Computed values

crystal  case  method  distance from the Ti atom to its nearest neighbour, F (charge +3) [Å]  distance from the Ti atom to its nearest neighbour, F (charge +2) [Å]  distance from the Ti atom to its nearest neighbour, F (charge +1) [Å]  distance from the Ti atom to its nearest neighbour, F (charge 0) [Å]  distance from the Ti atom to its nearest neighbour, F (charge -1) [Å]  distance from the Ti atom to its nearest neighbour, F (charge -2) [Å]
α-aluminum fluoride  titanium interstitial (Ti_i)  HSE06  1.96  2.09  2.17  2.15  2.07  2.07